| Crystal | Symmetry | Case | experimental value | Functional | Remark | Result |
|---|---|---|---|---|---|---|
| monoclinic Cu6V2S4TeSe3 | Cm, #8 | - | - | r2SCAN | - | shortest distance from Se to its first shell of neighbours 2.338 Å; longest distance from Se to its first shell of neighbours 2.434 Å |
| monoclinic Mg2ZnSn3O6 | Cm, #8 | - | - | PBEsol | - | formation energy -1.73 eV/atom |
| orthorhombic LaYCo | Immm, #71 | - | - | PBEsol | - | volume 24.6 Å³/atom |
| trigonal Sr6Pt2Au | P-31m, #162 | (0001)-plane biaxial strain: -1.2% | - | optB88-vdW | doubtful: the k-mesh, or the interpolation on it, may be too coarse | density of states within about 0.2 eV of the Fermi level 0.478 states/eV per atom |
| monoclinic Mn6Ga2Al | C2/m, #12 | - | - | HSE06 | - | density of states within about 0.2 eV of the Fermi level 0.290 states/eV per atom; spin polarisation near the Fermi level -26.22 %; largest spin moment on one atom 3.955 μB |
| tetragonal Cu3BiTe4 | I-42m, #121 | - | - | MACE-MPA-0 (machine-learned potential) | - | shear modulus (Hill average) 7.68 GPa; Young's modulus (Hill average) 21.66 GPa; elastic constant C11 46.90 GPa; elastic constant C12 35.93 GPa; elastic constant C13 36.23 GPa; elastic constant C33 49.21 GPa |
| orthorhombic SrZrSe3 | Pnma, #62 | [001] axis strained uniaxially by -0.5% | - | MACE-MPA-0 (machine-learned potential) | - | energy relative to the unstrained cell 0.131 meV/atom; uniaxial stress, positive in tension -0.313 GPa |
| orthorhombic Co4Ni | Immm, #71 | - | - | PBEsol | - | lattice constant a 2.436 Å; lattice constant b 3.485 Å; lattice constant c 12.20 Å; density 9.439 g/cm³; mean distance to the nearest neighbour 2.428 Å; shortest distance from Ni to its first shell of neighbours 2.436 Å |
| monoclinic Mo3VS2Se6 | Pm, #6 | (001)-plane biaxial strain: +1.2% | - | rev-vdW-DF2 | - | density of states within about 0.4 eV of the Fermi level 0.333 states/eV per atom; energy relative to the unstrained cell 3.537 meV/atom; mean in-plane stress, positive in tension 2.409 GPa |
| RbFeF6 | R-3 | - | - | r2SCAN | - | formation energy -2.35 eV/atom |
| trigonal TaSn3Se8 | P3m1, #156 | - | - | rev-vdW-DF2 | - | formation energy -0.41 eV/atom |
| orthorhombic CoRuAg14 | Cmmm, #65 | - | - | PBEsol | - | density of states within about 0.4 eV of the Fermi level 0.614 states/eV per atom; spin polarisation near the Fermi level -33.01 %; largest spin moment on one atom 1.759 μB |
| cubic SrTiO3 | Pm-3m | +3% shear strain between [001] and [110] | unstrained SrTiO3 (cubic perovskite, Pm-3m): refractive index = 2.38 (single crystal, n0) | LAK | - | onset of strong absorption (10 per μm) 3.207 eV; reflectance at 589 nm 17.93 %; refractive index at 589 nm 2.469; extinction coefficient at 589 nm 0.000; refractive index at 193 nm 1.634; extinction coefficient at 193 nm 0.757 |
| rhombohedral In3Al4P4As3 | R3m, #160 | at 4.5 GPa | - | r2SCAN | - | hole mass (harmonic mean over directions) 0.286 m_e |
| SnGe3Si10 | R3m | +2% biaxial strain in the (0001) plane | - | r2SCAN | - | strain normal to the (0001) plane -0.747 % |
| monoclinic Ti2TaSiGe5 | C2, #5 | - | - | HSE06 | - | volume 15.4 Å³/atom |
| LiCrS2 | C2/m | at 6 GPa | - | PBEsol | - | calculated band gap 0.53 eV |
| Sc6In2ON | P4/mmm | - | - | SevenNet-0 (machine-learned potential) | - | volume 17.7 Å³/atom |
| orthorhombic Au2SnSb | Pmc2_1, #26 | - | - | PBEsol | - | formation energy -0.11 eV/atom |
| Pt2ZnGa2 | P-3m1 | - | - | LDA | - | density of states within about 0.2 eV of the Fermi level 0.292 states/eV per atom; shear modulus (Hill average) 50.87 GPa; Young's modulus (Hill average) 138.6 GPa; elastic constant C11 226.9 GPa; elastic constant C12 123.0 GPa; elastic constant C13 130.8 GPa |
| tetragonal YRu2AsP | I4mm, #107 | - | - | PBEsol | - | density 8.149 g/cm³; mean distance to the nearest neighbour 2.492 Å; lattice constant a 4.065 Å; lattice constant c 9.790 Å; mean distance from the Y site to its 22 nearest neighbours 3.367 Å |
| monoclinic NaHSe | C2/m, #12 | - | - | M06-HF | doubtful | extinction coefficient at 193 nm 0.000 |
| Ru2Ir9Co | P4/mmm | -0.5% biaxial strain in the (100) plane | - | optPBE-vdW | doubtful | net magnetic moment 0.04 μB/atom |
| tetragonal MoAu8 | I4/mmm, #139 | - | - | MS0 | doubtful: it includes the strain energy of another functional's geometry | formation energy 0.14 eV/atom |
| Ni8Mg | I4/mmm | - | - | PBEsol | - | volume 10.9 Å³/atom |
| trigonal Cd8S5Se2Te | P3m1, #156 | - | - | Stillinger-Weber (force field) | - | elastic constant C44 31.94 GPa; Poisson's ratio (Hill average) 0.249; longitudinal speed of sound in a polycrystal 4.422 km/s; transverse speed of sound in a polycrystal 2.558 km/s; elastic Debye temperature 283.3 K |
| Sr4As2ClBr | P-1 | - | - | HSEsol | doubtful: it includes the strain energy of another functional's geometry | energy relative to the P2/m order with 46% unlike pairs 34.05 meV/atom |
| tetragonal CdSn4Se5 | I4/mmm, #139 | - | - | optPBE-vdW | - | density of states within about 0.2 eV of the Fermi level 0.064 states/eV per atom |
| SrMg3PbN4 | Cm | - | - | WC | - | formation energy -0.66 eV/atom |
| tetragonal Ti2Au2AlTl | P-4m2, #115 | - | - | HSE06 | - | calculated band gap 0.77 eV |
| orthorhombic Pd2CuAuZn | Cmcm, #63 | - | - | HSE06 | - | volume 14.7 Å³/atom |
| tetragonal CsBe4Bi3 | P4/mmm, #123 | - | - | PBEsol | - | formation energy 0.26 eV/atom |